* PbGeSi4 (Cm): DFT-r2SCAN energy of formation 0.16 eV/atom
* Ge₂BiSbSe₅ (R3m): optB86b-vdW (remark: doubtful: it includes the strain energy of another functional's geometry) energy of formation -0.27 eV/atom
* lead calcium tin telluride Pb₂CaSnTe₄ (P2/m): AM05 energy of formation -0.65 eV/atom
* Zr₂SSe₂Te (P3m1): r²SCAN+D3(BJ) energy of formation -1.52 eV/atom
* intermetallic TiAuZnSn (Pmmm): r²SCAN+SOC energy of formation -0.29 eV/atom
* Ba₂Ca₂Ag₄AsP₃ (Cm): optB86b-vdW (remark: doubtful: it includes the strain energy of another functional's geometry) energy of formation -0.80 eV/atom
* intermetallic SrAuZnGa (R3m): revTPSS (remark: doubtful: it includes the strain energy of another functional's geometry) energy of formation -0.41 eV/atom
* SnHg₄Se₄Te (R3m): N12 (remark: doubtful: it includes the strain energy of another functional's geometry) energy of formation -0.09 eV/atom
* Ta₂NbCN₂ (Ama2): DFT (LDA) (remark: doubtful: it includes the strain energy of another functional's geometry) energy of formation -1.29 eV/atom
* magnesium cadmium oxide Mg₃CdO₄ (P6̄m2): SevenNet-0 (machine-learned potential) energy of formation -2.20 eV/atom
* Li₂IBr (I4̄2d): r²SCAN+D3(BJ)-ATM energy of formation -1.72 eV/atom
* intermetallic HfPtCu₂ (P4/mmm): RPA@r²SCAN energy of formation -0.32 eV/atom
* Na2InBiCl6 (R3): DFT-r2SCAN energy of formation -1.50 eV/atom
* RbLi2OCl (P4/mmm): DFT (LDA) energy of formation -1.70 eV/atom
* Be₂Mg₂Se₃S (Cm): PET-MAD-S 1.6+D3(BJ) (machine-learned potential) energy of formation -1.21 eV/atom
* cesium copper sulfide CsCu₃S₂ (P3̄m1): DFT-r2SCAN (remark: doubtful: two programs disagree under PBEsol) energy of formation -0.64 eV/atom
* GeSnO (P3m1): RPA@r²SCAN (remark: doubtful: it includes the strain energy of another functional's geometry) energy of formation -0.32 eV/atom
* sodium aluminum sulfide NaAlS₂ (I4̄2d): r²SCAN+D3(BJ) (remark: doubtful: it includes the strain energy of another functional's geometry) energy of formation -1.49 eV/atom
* vanadium selenide VSe₂ (P6₃mc): DFT (LDA) (remark: doubtful: it includes the strain energy of another functional's geometry) energy of formation -0.66 eV/atom
* Ag4CuGaAs (P4/mmm): optB88-vdW (remark: doubtful: it includes the strain energy of another functional's geometry) energy of formation 0.12 eV/atom
* magnesium yttrium oxide MgY₃O (Pmmm): DFT-r2SCAN energy of formation -1.25 eV/atom
* tantalum niobium molybdenum phosphide TaNbMoP₃ (R3): TM energy of formation -0.93 eV/atom
* intermetallic Ir₂CuAl₄ (R3̄m): DFT-PBEsol energy of formation -0.68 eV/atom
* Ba2Ca3Bi2O2 (P-4m2): DFT-HSE06 energy of formation -1.77 eV/atom